DFT results

At the Boltzmann equation in r2SCAN+rVV10 level, PrRhO3 [Pnma] (temperature: 300) shows a mean phonon thermal conductivity κph at 300 K calculated using r2SCAN with van der Waals corrections of 7.9 W m-1 K-1, a 300 K lattice thermal conductivity (LTC) in the lowest-κ direction from r2SCAN Boltzmann transport calculations of 7.40 W m-1 K-1, a ratio of largest to smallest principal lattice thermal conductivity at 300 K from the phonon Boltzmann equation at the r²SCAN level of 1.13, a mean fractional phonon linewidth at T = 300 K from r²SCAN Boltzmann transport calculations of 1.70 % and a coherence fraction κC/(κP + κC) at 300 K from r2SCAN BTE calculations of 4.00 %.
According to a calculation of effective masses (r2SCAN on HSE06's structure, without spin-orbit coupling), Al(SeO4)F [C2/c] has a splitting between the spin-up and spin-down conduction band minima of 0.00 eV, a splitting between the lowest and next conduction bands at the conduction band minimum of 0.92 eV, a minimum VB1–VB2 splitting over states near the VBM of 0.18 eV, a mh* along the lightest direction of 2.18 m_e, a mh* along the heaviest direction of 8.04 m_e and a depth of the highest opposite-spin valence state below the valence band maximum of 0.00 eV.
According to r2SCAN meta-GGA, Ge13Se3 [Cmcm] (temperature: 300) (remark: without scattering by electrons) has a r2SCAN-BTE orientationally averaged lattice thermal conductivity at 300 K in the isotopically pure limit of 6.46 W m-1 K-1.
According to r2SCAN+U, Cr2O3 [R-3c] (temperature: 600) (remark: without scattering by spins) has a largest principal value of the r2SCAN+U BTE lattice thermal conductivity tensor at 600 K of 27.03 W m-1 K-1, a directionally averaged isotopically pure lattice thermal conductivity κ_lat at 600 K from the Boltzmann transport equation with r²SCAN+U of 23.73 W m-1 K-1, a lattice thermal conductivity along the a axis at 600 K from the Boltzmann transport equation with r2SCAN+U of 21.85 W m-1 K-1, a b-axis lattice thermal conductivity κl at T = 600 K from Boltzmann transport theory at the r²SCAN+U level of 21.85 W m-1 K-1 and a c-axis lattice thermal conductivity at 600 K from the Boltzmann transport equation with r2SCAN+U of 27.03 W m-1 K-1.
At the a learned potential, on a structure that the potential relaxed and DFT didn't level, Ti2GeV2O11 [C2/c] shows a V_MLIP (MLIP-relaxed geometry, not DFT-relaxed) of 10.02 A^3/atom, a MLIP formation energy (MLIP-relaxed structure, no DFT relaxation) of -2.581 eV/atom and a ΔE_MLIP vs. competing phases (MLIP-relaxed, not DFT-relaxed) of 38 meV/atom.
According to r2SCAN meta-GGA, PON [Cc] has a modulus of rigidity of 58 GPa and a Young's modulus (Y) of 130 GPa.
According to r2SCAN+rVV10, Rb2PdBi2 [Cmcm] has a modulus of rigidity of 10 GPa and a Young's modulus (Y) of 24 GPa.
According to r2SCAN+rVV10, In3As2P [I-4m2] has a mass density of 5.34 g cm⁻³, a formation energy with respect to competing phases of 4 meV/atom and a cohesive energy Ec of 3.29 eV/atom.
According to r2SCAN meta-GGA, a (213)-oriented surface of RuBe3 [I4/mmm] has an E_surf of 2.51 J m⁻².
According to r2SCAN meta-GGA, Sc5O6 [C2/m] has a photon-energy span of the optically clear window above the lowest-lying plasmon mode of 2.54 eV, a hyperbolic window width ΔE of 0.00 eV, a CIELAB chroma of 29, a CIE 1976 lightness (L*) of 86, an a* (CIE 1976 L*a*b*) of -6 and a b* component in CIE L*a*b* color space of 29.
At the r2SCAN meta-GGA level, ordered PtSe0.25S0.75 [P-42m] shows a bulk modulus B0 of 136 GPa.
According to r2SCAN+U, a (100)-oriented surface of tungstic oxide [Fd-3m] has an E_surf of 0.60 J m⁻².